compound	space group	functional	result
Te8Se	C2	r²SCAN	density 5.68 g/cm³; energy above competing phases 5 meV/atom; cohesive energy 2.30 eV/atom
Be2BAsSeS	P3m1	r²SCAN	density 3.94 g/cm³; energy above competing phases 111 meV/atom; cohesive energy 4.33 eV/atom
CrSi2O5	Pnma	r²SCAN	density 2.24 g/cm³; energy above competing phases 73 meV/atom; cohesive energy 6.08 eV/atom
InGa2N3	Cc	r²SCAN+rVV10	density 6.54 g/cm³; energy above competing phases 28 meV/atom; cohesive energy 4.35 eV/atom
potassium indium sulfide K5InS4	Pbca	r²SCAN+rVV10	density 2.21 g/cm³; energy above competing phases 30 meV/atom; cohesive energy 3.20 eV/atom
scandium iridium arsenide Sc4Ir7As6	Im-3m	r²SCAN	density 12.00 g/cm³; cohesive energy 5.74 eV/atom; states at Fermi level 0.33 per eV per atom
barium molybdenum nitride Ba3MoN4	P-42_1c	r²SCAN	density 5.88 g/cm³; energy above competing phases 138 meV/atom; cohesive energy 4.81 eV/atom
Mn4AsTe3	P-43m	r²SCAN	density 4.81 g/cm³; energy above competing phases 135 meV/atom; cohesive energy 3.26 eV/atom; states at Fermi level 0.51 per eV per atom